Crystal, Case, Method, Remark, "O 1s binding energy shift in the initial-state approximation, relative to the O mean in the pristine film [eV]", "O 1s BE shift (initial state only, same atom, defective minus pristine) [eV]"
amorphous In-Ga-Zn-O (In:Ga:Zn = 1:1:2), "O atom (bonded to 2 In and 1 Zn; 3.53 Å from the defect) at an O vacancy (charge 0; the missing O was bonded to 1 Ga and 2 Zn; nearest metals Zn at 1.6 Å, Ga at 1.6 Å, Zn at 2.1 Å, Zn at 3.3 Å and Ga at 3.3 Å)", DFT (r2SCAN), not checked against measurements; a learned potential made the glass; includes a lasting rearrangement of the glass; with the core hole its sign may differ, -0.81, -0.03